Calculated properties

Q: What does BEEF-vdW give for cubic PtPdTa6 (space group Pm-3, cubic) (ε_[111] = +0.8%, uniaxial)?
A: The density of states within about 0.2 eV of the Fermi level is 1.077 states/eV per atom, the energy relative to the unstrained cell is 0.637 meV/atom and the uniaxial stress, positive in tension is 1.485 GPa.